Calculated properties

LaNi4Al (Cmmm, #65) / r2SCAN meta-GGA / formation energy: -0.42 eV/atom; vs experiment: LaNi4Al (P6/mmm): formation enthalpy = -246.8 kJ/mol (298 K)